Simulation summary

Formula; Symmetry; System; Functional; Remark; Defect formation energy [eV]
tetragonal YPt6Ga; P4/mmm, No. 123; V_Pt× (next to 2 Ga, 8 Pt and 2 Y), pure-element reservoirs, 32-atom supercell; HSE06; doubtful: it includes the strain energy of another functional's geometry; 1.51
ZrCu4Al8; Immm; neutral Al vacancy (12-fold site), 26-atom cell, from the pure elements; PBEsol; -; 0.15
orthorhombic Nb5B2As; Fmmm, No. 69; V_B×, pure-element reservoirs, 32-atom supercell; r2SCAN+SOC; -; 3.44
trigonal Mg3Y3Ir2Zn; P31m, No. 157; V_Y×, pure-element reservoirs, 27-atom supercell; PET-OMat-S (machine-learned potential); -; 1.78
orthorhombic PdGeS; Pca2_1, No. 29; S_Pd×, pure-element reservoirs, 24-atom supercell; AM05; doubtful: it includes the strain energy of another functional's geometry; 1.23
Y2ScZn; P4mm; neutral Sc vacancy, 32-atom cell, from the pure elements; r2SCAN; -; 2.05
tetragonal Be2Zn3SSe4; I-4m2, No. 119; Se_i×, pure-element reservoirs, 50-atom supercell; r2SCAN; -; 2.18
rhombohedral InGa2Al4N7; R3m, No. 160; V_Al× (site 4 of 4), pure-element reservoirs, 42-atom supercell; SevenNet-0 (machine-learned potential); -; 8.90
tetragonal LaZnSi; I-4m2, No. 119; V_La× (next to 8 Si and 4 Zn), pure-element reservoirs, 30-atom supercell; PET-OMAD-S (machine-learned potential); -; 3.22
tetragonal Sr5Cu2O8; I4/mmm, No. 139; N_i×, pure-element reservoirs, 45-atom supercell; OFR2; doubtful: it includes the strain energy of another functional's geometry; 2.83
Ag3Cu2; R-3m; neutral Ag vacancy (next to 9 Ag and 3 Cu), 35-atom cell, Ag-rich; PBEsol; -; 0.96
monoclinic RuCu4Al5; Cm, No. 8; H_i×, pure-element reservoirs, 30-atom supercell; PET-MAD-S 1.6 (machine-learned potential); doubtful: the cell isn't fully relaxed; 0.45
monoclinic CuCrGeS4; C2/m, No. 12; S_Ge×, pure-element reservoirs, 28-atom supercell; PBEsol; doubtful: it relaxed to a cell whose proportions differ from the given one's by over 8%; 2.05
cubic Sc6In2N; Fm-3m, No. 225; V_Sc×, pure-element reservoirs, 36-atom supercell; r2SCAN+D3(BJ)-ATM; -; 1.68
rhombohedral Zn8S3Se5; R3m, No. 160; V_S× (site 1 of 3), pure-element reservoirs, 48-atom supercell; r2SCAN; -; 4.09
trigonal PtPbAsO6; P312, No. 149; Li_i×, pure-element reservoirs, 27-atom supercell; LDA; doubtful: it includes the strain energy of another functional's geometry; -3.33
triclinic YAu3Ga2; P-1, No. 2; Ga_i×, pure-element reservoirs, 24-atom supercell; PET-MAD-S 1.6 (machine-learned potential); -; 0.56
In3Al3P5As; P1; neutral As-on-In antisite (site 1 of 3), 24-atom cell, from the pure elements; r2SCAN+rVV10; -; 2.25
Hf6PtBi; Pm-3; neutral Pt vacancy, 32-atom cell, from the pure elements; HSE06; doubtful: it includes the strain energy of another functional's geometry; 5.88
Sn2PtS4Se2; -; V_Sn× (next to 3 S and 3 Se) in a sheet, pure-element reservoirs, 27-atom supercell; rev-vdW-DF2; doubtful: it includes the strain energy of another functional's geometry; 2.57
Nb2MoSe6; P-1; neutral Nb-on-Mo antisite, 36-atom cell, from the pure elements; r2SCAN+D3(BJ); -; -1.01
rhombohedral PdRhSe3; R-3, No. 148; He_i×, pure-element reservoirs, 30-atom supercell; r2SCAN; -; 0.90
orthorhombic GaAl4P2Sb3; Imm2, No. 44; V_Sb× (next to 4 Al), pure-element reservoirs, 30-atom supercell; HSE06; doubtful: it includes the strain energy of another functional's geometry; 3.67
trigonal Y3PdAl5; P31m, No. 157; V_Al× (6-fold site), pure-element reservoirs, 27-atom supercell; HSE06; doubtful: it includes the strain energy of another functional's geometry; 2.62